* YCrO4 [I41/a], (001) surface, 8.4 Å film: PBEsol surface energy per unit area 0.71 J m⁻²
* InGaAl2P4 [Cm], (010) surface, 5.9 Å film: PBE (remark: doubtful: it includes the strain energy of another functional's geometry) surface energy per unit area 0.81 J m⁻²